Calculations on Sc5NiAg4 (P4/mmm) with optB86b-vdW (remark: doubtful: it includes the strain energy of another functional's geometry) yield a ΔHf of -0.34 eV per atom.

Calculations on Fe5Sn (P-3m1) (-4.5% biaxial strain in the (0001) plane, other dimensions held) with PET-OMat-S (machine-learned potential) yield a strain-induced change in total energy of 48.56 meV/atom and a mean in-plane stress σ∥ (positive = tensile) of -12.95 GPa.

With PBEsol, we obtain for GaAl4Sb2As3 (I-4m2) a volume per atom of 25.2 Å3/atom.

Calculations on PbTiGeO5 (C2/c) with HSE06 yield a theoretical density of 6.504 g/cm3, a mean nearest-neighbour distance of 1.870 angstrom, a lattice parameter along the a axis of 6.891 angstrom, a lattice parameter b of 9.118 angstrom, a unit cell dimension c of 7.266 angstrom and an interaxial angle β in the conventional cell of 114.2 °.

With PET-OMat-S (machine-learned potential), we obtain for Cd3SnPbSe5 (R3m) (remark: without LO-TO splitting) an ω_max(Γ) of 154 cm-1.

Calculations on WCoNi6 (P4/mmm) with r2SCAN yield an electronic DOS in a window of about ±0.2 eV centered on the Fermi energy of 0.573 states/eV per atom, a spin polarization around the Fermi energy of -44.62 % and a largest local spin magnetic moment μ_spin of 2.075 μ_B.

Calculations on PtNi4Al5 (P4/m) (biaxially strained by -1% in the (001) plane) with SevenNet-l3i5 (machine-learned potential) yield a volume per atom of 12.6 Å3/atom.

With MACE-MPA-0 (machine-learned potential), we obtain for Zr5Al2C3 (R-3m) (remark: without LO-TO splitting) an ω_max(Γ) of 589 cm-1.